Calculated properties

SrHfBi2Sb2 (Aem2), +3% biaxial strain in the (100) plane; PET-MAD-S 1.6 (machine-learned potential); E(ε) − E(0): 16.46 meV atom⁻¹; ⟨σ_∥⟩ (tension positive): 2.799 GPa
ordered Mg0.5Zn0.5F2 (P-42_1m, no. 113), +1% biaxial strain in the (001) plane; PET-OMat-S (machine-learned potential); E(ε) − E(0): 1.034 meV atom⁻¹; ⟨σ_∥⟩ (tension positive): 1.385 GPa
wolframite-type ScTaO4 (P2/c, no. 13), -0.8% biaxial strain in the (100) plane; DFT (PBEsol); E(ε) − E(0): 1.158 meV atom⁻¹; ⟨σ_∥⟩ (tension positive): -1.717 GPa
α-CsSnI3, -1.2% uniaxial strain along [111]; MACE-MPA-0 (machine-learned potential); E(ε) − E(0): 0.270 meV atom⁻¹; uniaxial normal stress (compression negative): -0.145 GPa
epsilon-FeSi, +1.6% uniaxial strain along [001]; CHGNet 0.3.0 (machine-learned potential); E(ε) − E(0): 0.450 meV atom⁻¹; uniaxial normal stress (compression negative): 0.872 GPa
ordered Sn0.5Ge0.5O2 (Cmmm, no. 65), +1.5% shear strain between [010] and [001]; DFT (PBEsol); E(ε) − E(0): 0.543 meV atom⁻¹; stress in shear: 1.033 GPa
HfTiGe2 (Pmma), -3.6% uniaxial strain along [001]; PET-MAD-S 1.6 (machine-learned potential); E(ε) − E(0): 7.673 meV atom⁻¹; uniaxial normal stress (compression negative): -3.818 GPa
LaLuY2O6 (Pm, no. 6), -2% uniaxial strain along [010]; DFT (PBEsol); E(ε) − E(0): 1.404 meV atom⁻¹; uniaxial normal stress (compression negative): -1.595 GPa
wurtzite Si0.5Ge0.5 (P6_3mc, no. 186), -1.2% biaxial strain in the (11-20) plane; DFT-LDA; E(ε) − E(0): 3.685 meV atom⁻¹; ⟨σ_∥⟩ (tension positive): -2.360 GPa
Cd5ZnO6 (P-3m1, no. 164), +4.5% biaxial strain in the (0001) plane, other dimensions held; DFT (PBEsol); E(ε) − E(0): 45.48 meV atom⁻¹; ⟨σ_∥⟩ (tension positive): 12.12 GPa
Pb6S5Se (C2/m, no. 12), -1.5% biaxial strain in the (001) plane; DFT (PBEsol); E(ε) − E(0): 3.535 meV atom⁻¹; ⟨σ_∥⟩ (tension positive): -1.413 GPa
ordered Sn0.25Ge0.375Si0.375 (Cm, no. 8), -2.4% uniaxial strain along [100]; PET-MAD-S 1.6 (machine-learned potential); E(ε) − E(0): 4.975 meV atom⁻¹; uniaxial normal stress (compression negative): -2.724 GPa
SnSi3 (P-4m2), +1.2% shear strain between [001] and [100]; MACE-MPA-0 (machine-learned potential); E(ε) − E(0): 0.400 meV atom⁻¹; stress in shear: 0.447 GPa
MnCu3 (Cmmm, no. 65), +0.75% uniaxial strain along [010]; SevenNet-0 (machine-learned potential) (remark: not the ground state); E(ε) − E(0): 0.043 meV atom⁻¹; uniaxial normal stress (compression negative): 0.161 GPa
Cd2HgF6 (Immm, no. 71), +2% biaxial strain in the (100) plane; SevenNet-l3i5 (machine-learned potential); E(ε) − E(0): 3.395 meV atom⁻¹; ⟨σ_∥⟩ (tension positive): 1.879 GPa
TaS2, sheet, +1.5% biaxial strain in its plane; PET-MAD-S 1.6 (machine-learned potential); E(ε) − E(0): 5.630 meV atom⁻¹; average in-plane stress (tensile positive): 1.849 N/m
Ta2NbCo9 (P-3m1, no. 164), -1% biaxial strain in the (10-10) plane; PET-MAD-S 1.6 (machine-learned potential); E(ε) − E(0): 3.850 meV atom⁻¹; ⟨σ_∥⟩ (tension positive): -5.279 GPa
W3S5Se, freestanding sheet, +2.25% uniaxial strain along a shortest lattice vector; DFT (PBEsol); E(ε) − E(0): 5.960 meV atom⁻¹; uniaxial membrane stress (negative in compression): 2.957 N/m
ordered InP0.6As0.4 (Cm, no. 8), -1.2% uniaxial strain along [010]; PET-OMAD-S (machine-learned potential); E(ε) − E(0): 0.917 meV atom⁻¹; uniaxial normal stress (compression negative): -0.946 GPa
LaYTa2O8 (P2), -1% biaxial strain in the (010) plane; DFT (PBEsol); E(ε) − E(0): 2.743 meV atom⁻¹; ⟨σ_∥⟩ (tension positive): -3.236 GPa
ordered In0.75Ga0.25As (P-43m, no. 215), +0.8% uniaxial strain along [111]; MACE-MPA-0 (machine-learned potential); E(ε) − E(0): 0.465 meV atom⁻¹; uniaxial normal stress (compression negative): 0.660 GPa
InAlO3 (R32, no. 155), +1.5% uniaxial strain along [0001]; SevenNet-0 (machine-learned potential); E(ε) − E(0): 1.577 meV atom⁻¹; uniaxial normal stress (compression negative): 3.106 GPa
beta-Mn2V2O7 (C2/m), -1.5% uniaxial strain along [100]; SevenNet-0 (machine-learned potential); E(ε) − E(0): 0.309 meV atom⁻¹; uniaxial normal stress (compression negative): -0.462 GPa
InScSTe2, freestanding sheet, -2% biaxial strain in its plane; DFT-LDA; E(ε) − E(0): 8.399 meV atom⁻¹; average in-plane stress (tensile positive): -2.263 N/m